Simulation summary

intermetallic Hf<sub>4</sub>RhCu (P4/mmm), Ag<sub>Cu</sub> center, site fraction 1/4 by DFT-HSE06 → ΔE<sub>sub</sub> 0.2 eV
PuH3 (P63/mmc), Y substituting for Pu, 1 in 6 by MACE-MPA-0 (machine-learned potential) (remark: not the ground state) → ΔE<sub>sub</sub> -0.7 eV